Computed values

Task: estimate the r2SCAN meta-GGA result for tetragonal La1 Nb1 Y1 in No. 129.
Answer: width of the energy range where the principal components of Re ε differ in sign 0.00 eV and average interband ε₂ between 800 and 2500 nm 46

Task: estimate the r2SCAN meta-GGA result for tetragonal P1 S1 Sc1 in No. 129.
Answer: width of the energy range where the principal components of Re ε differ in sign 1.19 eV and average interband ε₂ between 800 and 2500 nm 2.8